PBEsol run on dimerized Si(100)-(2×1) slab with one Si–OH and one Si–H bond per dimer (all Si–OH on the same side of the row), band of the antisymmetric C-H stretch of CH3 bonded to C (6 modes per cell) at the reacting site after the step O-H* + Hf(NEtMe)4 → O-Hf(NEtMe)3* + HNEtMe, supercell cross-section 1.2 nm² (remark: the product may have lower forms) finished: intensity-weighted average harmonic wavenumber = 3027 cm-1